Computed values

Bi2MoO6 (Cmce), holes | r2SCAN + spin-orbit coupling (remark: The undoped crystal's own electrons and holes change the coefficient by 10 μV/K or more up to 10¹⁹ per cm³ at 600 K and up to 10²⁰ at 900 K, and the second set's often at heavier doping and lower temperature too. Those values, of which some even have their sign reversed, hang on the gap, and on giving electrons and holes the same relaxation time. r2SCAN usually makes a gap too narrow. HSE06 gives these bands a gap of 1.02 eV) | peak relaxation-time-normalized power factor at room temperature: 29 ×10¹⁰ W/(m K² s) | peak relaxation-time-normalized power factor at 600 K: 46 ×10¹⁰ W/(m K² s) | peak relaxation-time-normalized power factor at 900 K: 52 ×10¹⁰ W/(m K² s)
Ta2Sr4O9 (P63/m, hexagonal), electron transport | HSE06 + spin-orbit coupling | peak relaxation-time-normalized power factor at room temperature: 3.2 ×10¹⁰ W/(m K² s) | peak relaxation-time-normalized power factor at 600 K: 6.4 ×10¹⁰ W/(m K² s) | peak relaxation-time-normalized power factor at 900 K: 8.5 ×10¹⁰ W/(m K² s)
Sr(ClO4)2·4H2O (P-1), holes | r2SCAN + spin-orbit coupling (remark: The holes are so heavy that they may hop rather than move in bands, which the calculation assumes) | peak relaxation-time-normalized power factor at room temperature: 2.9 ×10¹⁰ W/(m K² s) | peak relaxation-time-normalized power factor at 600 K: 3.3 ×10¹⁰ W/(m K² s) | peak relaxation-time-normalized power factor at 900 K: 3.2 ×10¹⁰ W/(m K² s)
Hg4Te3Se (Pmn21), holes | HSE06 + spin-orbit coupling | largest ratio of power factor to scattering time at room temperature with a thermopower of at least 100 μV/K in magnitude: 3.3 ×10¹⁰ W/(m K² s)